DFT results

glassy InGaZnO4, In atom (bonded to 6 O; to 5 O without the defect; 3.77 Å from the defect) at an O vacancy holding one H (charge -1; as H on metal; the missing O was bonded to 2 In, 1 Ga and 1 Zn; nearest metals In at 1.6 Å, In at 2.0 Å, Zn at 2.2 Å, Ga at 3.3 Å and Ga at 3.4 Å) by HSE06 on r2SCAN geometries (remark: such values missed their lab check, which had only other elements; a learned potential made the glass; metals trap two of the electrons, and in HSE06 such forms are almost never as stable as charge +1) => quadrupole coupling C_Q of ¹¹⁵In 288 MHz